Within DFT (LDA), the (11-20) surface of Ti2CAs in R-3m (4.8 Å film) (remark: doubtful: it includes the strain energy of another functional's geometry) is found to have a γ<sub>surf</sub> of 2.42 J/m^2.